DFT results

According to DFT (r2SCAN), 197Au Mössbauer spectroscopy of rhombohedral Au6 K8 O1 in R-3, No. 148 has a gold quadrupole splitting Δ of -1.69 mm/s, a Vzz(Au) of -15.8 ×10²¹ V/m² and a η of the EFG at Au of 0.22. According to DFT (r2SCAN), 197Au Mössbauer spectroscopy of tetragonal Au1 Ni1 Zn2 in I4/mmm, No. 139 has a gold quadrupole splitting Δ of 1.19 mm/s, a Vzz(Au) of 11.2 ×10²¹ V/m² and a η of the EFG at Au of 0.00.